Crystal, System, Theory, Remark, Ga-F distance in the product between the atoms that were meant to bond [Å]
amorphous InGaZnO4 surface with an OH density of 6.9 nm⁻², "etch step *Ga + *OH + HF(g) + H2O(g) → *Ga-F + H2O(g) + H2O(g) (HF turning OH into H2O, with H2O as the proton's relay, with its F going to Ga), surface area of 1.16 nm² per cell", r2SCAN+rVV10, "one patch of a glass that a learned potential made; the surface is metastable, as it has a lower form", 3.71